Calculated properties

[DFT-PBE] B₂Co₇Fe₈Mn₂ in Cmmm: maximum on-site magnetic moment = 2.81 μ_B, magnetisation μ0M = 2.10 T, unsigned degree of spin polarisation at EF = 41 %, energy advantage of parallel spin alignment over the best alternative arrangement = 71 meV per magnetic atom
[r2SCAN+U] Co₂F₉K₃Mg in P4/mmm: maximum on-site magnetic moment = 2.62 μ_B, magnetisation μ0M = 0.00 T, energy advantage of parallel spin alignment over the best alternative arrangement = -44 meV per magnetic atom
[DFT-r2SCAN] CoMn₂ in Pnma: maximum on-site magnetic moment = 3.43 μ_B, magnetisation μ0M = 0.00 T, unsigned degree of spin polarisation at EF = 0.0 %, energy advantage of parallel spin alignment over the best alternative arrangement = -143 meV per magnetic atom
[r2SCAN+U] MnO₇V₂ in Cmmm: maximum on-site magnetic moment = 2.28 μ_B, magnetisation μ0M = 0.00 T, energy advantage of parallel spin alignment over the best alternative arrangement = -61 meV per magnetic atom
[DFT-r2SCAN] L11 CuNi (remark: the magnetic order is undecided): maximum on-site magnetic moment = 0.45 μ_B, magnetisation μ0M = 0.00 T, unsigned degree of spin polarisation at EF = 0.0 %, energy advantage of parallel spin alignment over the best alternative arrangement = -3 meV per magnetic atom
[r2SCAN+U] NiO₆PdPt₂ in Immm (remark: the magnetic order is undecided): maximum on-site magnetic moment = 1.74 μ_B, magnetisation μ0M = 0.11 T, energy advantage of parallel spin alignment over the best alternative arrangement = 0.0 meV per magnetic atom
[HSE06+D3] Cl₂IW in Amm2: maximum on-site magnetic moment = 1.38 μ_B, magnetisation μ0M = 0.00 T, energy advantage of parallel spin alignment over the best alternative arrangement = -87 meV per magnetic atom
[r2SCAN+rVV10] Cl₄Li₂V in Imma: maximum on-site magnetic moment = 2.45 μ_B, magnetisation μ0M = 0.00 T, energy advantage of parallel spin alignment over the best alternative arrangement = -19 meV per magnetic atom